[PBE0-D3(BJ) on r2SCAN+rVV10 geometries] porous OSG (SiCOH) with CH3/Si = 2/3 (Si27C18O45H54 cell), one Cl2 molecule (remark: not checked against measurements; the glass is a bond-switching model; for the intact gas, which may also react with the glass): incorporation energy at the lowest-energy site (relative to the isolated gas species, negative if bound, median of 5 supercells) = -0.42 eV
[r2SCAN+rVV10] amorphous SiO2 of low density, one NH3 molecule (remark: not checked against measurements; the glass is a bond-switching model): incorporation energy at the lowest-energy site (relative to the isolated gas species, negative if bound, median of 5 supercells) = -0.77 eV, median of the minimum-energy-site solution energies of 5 cells (ZPVE included, free gas as reference, negative means bound) = -0.61 eV